Calculated properties

Zn3SnPb2As3Sb3 in Cm by r²SCAN => incompressibility 47 GPa
AlB2N3 in Cm, at 1.5 GPa by r2SCAN+rVV10 (remark: doubtful) => harmonic mean of the directional hole effective masses 1.061 m₀
SnPo in F-43m by SCAN+rVV10 => average volume per atom 46 Å^3/atom
Co3Ga2Ni3 in Pmmm, +3.6% biaxial (001) strain at constant perpendicular cell length by CHGNet 0.3.0 (machine-learned potential) => strain energy Es 30.47 meV/atom, avg. in-plane stress (+ = tension) 11.41 GPa
SrLiAs in P63/mmc by WC => second-order elastic constant C33 64.84 GPa, second-order elastic constant C44 38.76 GPa, Poisson's ratio (Hill) 0.171, longitudinal wave speed cL in a polycrystal 4.805 km s⁻¹, shear sound speed (polycrystalline) 3.028 km s⁻¹, Debye temperature derived from elastic moduli 347.3 K
F6IK in R-3m by GGA-PBEsol (remark: doubtful) => effective mass of electrons 2.86 m₀
NZr6 in P-31m, -0.5% axial strain in the [11-20] direction by r²SCAN => average lateral strain 0.137 %
AlCd3Pt4 in I4/mmm by SevenNet-0 (machine-learned potential) => incompressibility 151 GPa
Pt4Ru5 in I4/mmm, +3% axial strain in the [110] direction by HSE => calculated energy gap 0.0 eV
Pd5SeY in P4/mmm, +3% axial strain in the [001] direction by GGA-PBEsol => optical reflectance for 589 nm light 55.20 %, index of refraction at 589 nm 3.451, k at 589 nm 3.317, index of refraction at 193 nm 1.347, k at 193 nm 1.694
F6FeGaRb in P312 by HSE => lattice parameter a 5.408 Å, c 6.033 Å, density ρ 3.533 g/cm3, mean NN distance 2.028 Å, shortest Rb–X distance (X in the first shell) 2.846 Å, first-shell Rb bond distance (max.) 2.846 Å
C4H3BrN2 in P21/c by LDA => calculated energy gap 2.8 eV
Ga6K in Pm-3m by HSE => average volume per atom 31 Å^3/atom
Au6Fe2Li in C2/m by PBEsol+DMFT => largest lasting magnetic moment of any d shell in the paramagnetic regime 2.729 μB, maximum equal-time d-shell moment 2.842 μB
NTi in P-6m2 by SevenNet-l3i5 (machine-learned potential) => second-order elastic constant C44 81.98 GPa, Poisson's ratio (Hill) 0.255, longitudinal wave speed cL in a polycrystal 9.481 km s⁻¹, shear sound speed (polycrystalline) 5.437 km s⁻¹, Debye temperature derived from elastic moduli 837.2 K [experiment: NTi (B1, Fm-3m): Debye temperature 636 K (calorimetric, computed per mole of metal atoms only, low-temperature specific heat); NTi (Fm-3m): Poisson's ratio 0.25, longitudinal speed of sound 9.4 km/s (Brillouin scattering), transverse speed of sound 5.72 km/s (Brillouin scattering)]
AgAuS4SiZn in I-4 by HSE => average volume per atom 21 Å^3/atom
Bi3O9Ru2Sc in C2/m, under 20 GPa by HSE => mean density of states in a window of roughly ±0.4 eV centred on EF 0.093 states/eV per atom, degree of spin polarisation around EF -73.22 %, maximum atom-resolved spin moment 0.692 μB
GeHfIrLi in F-43m by GGA-PBEsol => second-order elastic constant C44 110.6 GPa, Poisson's ratio (Hill) 0.302, longitudinal wave speed cL in a polycrystal 4.632 km s⁻¹, shear sound speed (polycrystalline) 2.468 km s⁻¹, Debye temperature derived from elastic moduli 334.4 K
C5H5F3GaN in P21/c by DD-RSH-CAM => calculated Eg (direct) 6.474 eV
Al2CZn in R-3m by GGA-PBEsol => mean density of states in a window of roughly ±0.2 eV centred on EF 0.245 states/eV per atom, mean magnitude of the group velocity on the Fermi surface 5.920 10⁵ m/s
Al4SnGeTe2 in I-4, -2.4% uniaxial strain along [110] by GGA-PBEsol => strain energy Es 3.858 meV/atom, applied uniaxial stress (σ > 0 for tension) -1.808 GPa
CaIrPb2 in Cmcm, -2% biaxial strain in the (001) plane by r²SCAN => first-shell Ir bond distance (max.) 3.171 Å, strain component in the direction normal to (001) 2.811 %
CaZn2Ga in R-3m, on the lattice of CaCu2Ga by r²SCAN => incompressibility 70 GPa
GeCl3 in R-3, at 4 GPa by PBEsol0 => calculated energy gap 5.6 eV
Ir8Ni in I4/mmm by LDA => mean density of states in a window of roughly ±0.2 eV centred on EF 1.089 states/eV per atom
Cu2In3Pd2Sn in Pmm2 by r²SCAN => average volume per atom 18 Å^3/atom
Ge2O7ScY in C2 by r²SCAN => harmonic mean of the directional hole effective masses 1.904 m₀, G_VRH 46.58 GPa, Young's modulus (Voigt–Reuss–Hill average) 125.5 GPa, Poisson's ratio (Hill) 0.347, longitudinal wave speed cL in a polycrystal 6.653 km s⁻¹
Mo3W4 in I4/mmm, +1% axial strain in the [110] direction by GGA-PBEsol => strain energy Es 1.795 meV/atom, applied uniaxial stress (σ > 0 for tension) 3.811 GPa
SnSi5C2 in Pmm2 by r²SCAN => lattice parameter a 2.729 Å, b 8.305 Å, c 5.179 Å, density ρ 4.005 g/cm3, mean NN distance 2.034 Å, shortest C–X distance (X in the first shell) 1.612 Å
CdHgSe3TeZn2 in Cm, Cm configuration, 50% heteroatomic pairs by vdW-DF-C09 (remark: doubtful: it includes the strain energy of another functional's geometry) => energy relative to the Cm ordering with 67% unlike pairs 6.325 meV/atom
CaMn2NP in Cmcm by GGA-PBEsol => magnetization M 0.4 μ_B/atom
TiPtSn2S8 in P2/m by r2SCAN+D3(BJ) => average volume per atom 21 Å^3/atom